Calculated properties

NiAu7 (Fm-3m) by HISS (remark: doubtful: a missing or small moment may come from starting with too little spin, or none) -> density of states within about 0.2 eV of the Fermi energy 0.249 states/eV per atom
zinc-blende ZnO by WC -> theoretical E_g (direct) 0.594 eV [measured: band gap = 3.27 eV (zinc blende)]
LaLu3Se4F4 (Imm2) by rev-vdW-DF2 (remark: doubtful) -> harmonic mean of the directional hole effective masses 0.658 m_e
CoNi (No. 166) by optB86b-vdW -> density of states within about 0.2 eV of the Fermi energy 1.118 states/eV per atom, average Fermi velocity 3.337 10⁵ m/s, spin polarization around the Fermi energy -72.11 %, maximum local spin moment 1.618 Bohr magnetons [measured: CoNi (Fm-3m): ordered moment = 1.8 μB (for Co, neutron diffraction)]
MgZr3N (Pmmm), -2.4% biaxial strain in the (100) plane by HSE -> lowest optical-branch frequency at the BZ center (negative for an imaginary mode) 156.4 cm^-1
CaAg2SiSe2S2 (No. 5) by GGA-PBEsol -> volume per atom 21.9 Å³/atom
Ti2GaN (No. 166) by r²SCAN -> cell length a 2.992 Å, c lattice constant 20.01 Å, density ρ 5.764 g/cc, mean distance to the closest neighbouring atom 2.254 Å, min. N–1NN distance 2.079 Å, longest N bond length in the first coordination shell 2.079 Å [measured: Ti2GaN (P63/mmc): density = 5.75 g/cm³ (theoretical density from lattice parameters)]
2H-tungsten diselenide, applied [11-20]–[1-100] shear of +1.2% by GFN1-xTB (tight binding) -> theoretical E_g (direct) 1.965 eV [measured: unstrained WSe2 (2H, P63/mmc): smallest direct gap = 1.78 eV (single crystal, 117 K, A exciton series limit, n = 2 to 5, thickness above 200 nm, exciton absorption series)]
Hg4ZnS2Te3 (No. 160), keeping the Cd4ZnS2Te3 lattice by PBE0 -> theoretical bandgap 0.44 eV
In6NP5 (No. 156) by PET-MAD-S 1.6 (machine-learned potential) -> lowest optical-branch frequency at the BZ center (negative for an imaginary mode) 34.21 cm^-1
TiTaAl4 (No. 38) by r²SCAN -> theoretical bandgap 0.00 eV
Ti5S2Se6Te2 (No. 156), +2% biaxial strain parallel to (0001), zero out-of-plane strain by rVV10 -> lowest optical-branch frequency at the BZ center (negative for an imaginary mode) 13.83 cm^-1